Compound; Space group; System; Theory; Remark; Result
tetragonal NiFe2ZnN; P4/mmm; -; N12; -; "mean density of states in a window of roughly ±0.2 eV centred on E_F 0.825 states/eV per atom; spin polarisation in the vicinity of the Fermi level -24.17 %; maximum local spin moment 1.629 μB"
cubic NaBaHgSb; F-43m; using the NaCaHgSb cell parameters; r²SCAN; -; "nearest-neighbor distance averaged over all atoms 3.278 Å; avg. NN distance at the Ba site (8 neighbors) 3.278 Å"
Pt3CuAl2; P3m1; +1.2% biaxial strain in the (0001) plane; PET-MAD-S 1.6 (machine-learned potential); -; "strain energy 3.678 meV/atom; average in-plane normal stress (+ tensile, − compressive) 3.285 GPa"
orthorhombic Ga3AsS2; Immm; -; SevenNet-0 (machine-learned potential); doubtful: it relaxed to a cell whose proportions differ from the given one's by over 8%; enthalpy of formation -0.29 eV per atom
monoclinic Ba2CuAgCd2S5; Cm; +1.5% (001) biaxial strain; GGA-PBEsol; -; V/N 23.0 A^3/atom
triclinic Ta2W2Ru; P-1; -; MS-PBEl; -; mean density of states in a window of roughly ±0.4 eV centred on E_F 0.706 states/eV per atom
cubic LaFeF6; Fm-3m; -1.6% (110) biaxial strain; r2SCAN+SOC; -; net spin moment 0.62 μB/atom
orthorhombic NdSF; Cmme; -; GGA-PBEsol; -; net spin moment 0.00 μB/atom
rhombohedral SnCl3; R-3; -; SCAN+rVV10; -; enthalpy of formation -1.03 eV per atom
monoclinic MgAg2Al2; C2/m; at 3 GPa; SCAN+rVV10; -; calculated band gap 0.00 eV
rhombohedral Y2VIr3; R-3m; -; HSE; -; mean density of states in a window of roughly ±0.2 eV centred on E_F 0.450 states/eV per atom
MoPd3; R-3m; -; OFR2; -; V/N 14.7 A^3/atom
hexagonal ZrWGe; P-62m; -; r²SCAN; doubtful; "e-ph resistivity at 300 K (I ∥ ab) 313.6 uOhm cm; c-axis ρ_e-ph at 300 K 129.7 uOhm cm; electron-phonon interaction constant lambda 1.608; mean free path of electrons at 300 K 0.940 nm"
orthorhombic SnSiO4; Cmmm; +3% (010) biaxial strain; OFR2; -; "strain energy 37.22 meV/atom; average in-plane normal stress (+ tensile, − compressive) 18.74 GPa"
tetragonal Au2HgSiS4; I-42m; -; HSE; -; calculated smallest direct gap 0.755 eV
2H-AuAlO2; P6_3/mmc; -; SCAN+rVV10; -; enthalpy of formation -2.19 eV per atom
ZrCoNiZn; F-43m; +1% uniaxial strain along [111], other dimensions held; PET-OMat-S (machine-learned potential); -; softest optical mode frequency at q = 0 (negative if unstable) 147.4 cm⁻¹
tetragonal Li2TlGaSe4; I-4; -; r2SCAN+D4; -; directionally averaged hole effective mass (harmonic mean) 0.568 m₀
orthorhombic CaYIr2Ga; Imm2; [001]–[100] shear strain: +4.5%; GGA-PBEsol; without LO-TO splitting; highest phonon wavenumber at q = 0 (without LO–TO splitting) 237 cm⁻¹
CaAl2Si2; P63/mmc; -; WC; -; mean density of states in a window of roughly ±0.2 eV centred on E_F 0.190 states/eV per atom
rhombohedral RbBrF6; R-3m; +3% (10-10) biaxial strain; HSE; -; "calculated smallest direct gap 5.407 eV; strain energy 2.040 meV/atom; average in-plane normal stress (+ tensile, − compressive) 0.572 GPa"
tetragonal ZrNbSb; I4/mmm; +2% (100) biaxial strain; HSE; -; V/N 21.1 A^3/atom
tetragonal Ga2AsSb; P4/nmm; -; SCAN; doubtful; mean density of states in a window of roughly ±0.2 eV centred on E_F 0.292 states/eV per atom
tetragonal LiYF4; P4/mmm; -; r²SCAN; -; directionally averaged hole effective mass (harmonic mean) 2.388 m₀